r2SCAN+rVV10 on rev-vdW-DF2 geometries run on adsorbate-free Ag(111) surface, ordered monolayer of the phosphonic acid C4H11O3P (R-PO(OH)2 → RPO3* + H2, R = butyl) (remark: this kind of calculation missed its lab check) finished: packing density with the lowest energy per molecule (out of 3.47, 3.97 and 4.63) = 3.47 molecules/nm²
rev-vdW-DF2 run on adsorbate-free Au(111) surface, ordered monolayer of the carboxylic acid C7H5F9O2 (R-COOH → RCOO* + ½ H2, R = 1H,1H,2H,2H-perfluorohexyl) (remark: this kind of calculation missed its lab check; without the herringbone reconstruction) finished: packing density with the lowest energy per molecule (out of 2.29, 2.75 and 3.43) = 2.29 molecules/nm²
rev-vdW-DF2 run on uncoated Cu2O(111) substrate, ordered monolayer of the carboxylic acid C12H25NO2 (R-COOH → RCOO* + H*, R = 11-aminoundecyl, H* on a surface anion) (remark: this kind of calculation missed its lab check; a non-stoichiometric surface may be more stable; at one density or more, not every molecule is bonded to the surface; at one density or more, protons moved, so the layer isn't quite the equation's product; at one density or more, includes a rearrangement of the surface) finished: packing density with the lowest energy per molecule (out of 3.23 and 4.84) = 3.23 molecules/nm²
BEEF-vdW on rev-vdW-DF2 geometries run on bare (001) face of tetragonal W2N adopting the β-Mo2N structure, ordered monolayer of the thiol C10H5F17S (R-SH → RS* + ½ H2, R = 1H,1H,2H,2H-perfluorodecyl) (remark: this kind of calculation missed its lab check) finished: packing density with the lowest energy per molecule (out of 2.18, 2.73 and 3.64) = 2.73 molecules/nm²
BEEF-vdW on rev-vdW-DF2 geometries run on uncoated GaN(10-10) substrate, ordered monolayer of the phosphonic acid C12H27O3P (R-PO(OH)2 → RPO3H* + H*, R = dodecyl, H* on a surface anion) (remark: this kind of calculation missed its lab check; at one density or more, protons moved, so the layer isn't quite the equation's product) finished: packing density with the lowest energy per molecule (out of 2.43, 3.04 and 4.06) = 3.04 molecules/nm²
r2SCAN+rVV10 on rev-vdW-DF2 geometries run on bare Al(111), ordered monolayer of the phosphonic acid C12H11O3P (R-PO(OH)2 → RPO3H* + ½ H2, R = biphenyl-4-yl) (remark: this kind of calculation missed its lab check; at one density or more, a proton has passed between the heads, so the equation gives their average form) finished: packing density with the lowest energy per molecule (out of 3.63, 4.15 and 4.84) = 3.63 molecules/nm²
optB88-vdW on rev-vdW-DF2 geometries run on uncoated NiAl(110) substrate, ordered monolayer of the alcohol C8H18O (R-OH → RO* + ½ H2, R = octyl) (remark: this kind of calculation missed its lab check) finished: packing density with the lowest energy per molecule (out of 3.46 and 4.33) = 4.33 molecules/nm²
optB88-vdW on rev-vdW-DF2 geometries run on uncoated AlN(10-10) substrate, ordered monolayer of the carboxylic acid C12H24O3 (R-COOH → RCOO* + H*, R = 11-hydroxyundecyl, H* on a surface anion) (remark: this kind of calculation missed its lab check) finished: packing density with the lowest energy per molecule (out of 2.59, 3.24 and 4.32) = 3.24 molecules/nm²
optB88-vdW on rev-vdW-DF2 geometries run on adsorbate-free Co(0001) surface, ordered monolayer of the phosphonic acid C10H6F17O3P (R-PO(OH)2 → RPO3* + H2, R = 1H,1H,2H,2H-perfluorodecyl) (remark: this kind of calculation missed its lab check) finished: packing density with the lowest energy per molecule (out of 2.72, 3.17 and 3.81) = 3.81 molecules/nm²
optB88-vdW on rev-vdW-DF2 geometries run on bare rutile SnO2(110), ordered monolayer of the phosphonic acid C10H6F17O3P (R-PO(OH)2 → RPO3H* + H*, R = 1H,1H,2H,2H-perfluorodecyl, H* on a surface anion) (remark: this kind of calculation missed its lab check; sensitive to the slab's thickness; at one density or more, a proton has passed between the heads, so the equation gives their average form; at one density or more, protons moved, so the layer isn't quite the equation's product) finished: packing density with the lowest energy per molecule (out of 1.86, 2.33 and 3.11) = 2.33 molecules/nm²
rev-vdW-DF2 run on adsorbate-free Cu(110) surface, ordered monolayer of the phosphonic acid C12H27O3P (R-PO(OH)2 → RPO3H* + ½ H2, R = dodecyl) (remark: this kind of calculation missed its lab check) finished: packing density with the lowest energy per molecule (out of 3.19, 3.72 and 4.46) = 4.46 molecules/nm²
rev-vdW-DF2 run on bare wurtzite ZnO(10-10), ordered monolayer of the thiol C12H23F3S (R-SH → RS* + H*, R = 12,12,12-trifluorododecyl, H* on a surface anion) (remark: this kind of calculation missed its lab check) finished: packing density with the lowest energy per molecule (out of 2.39, 2.98 and 3.98) = 2.98 molecules/nm²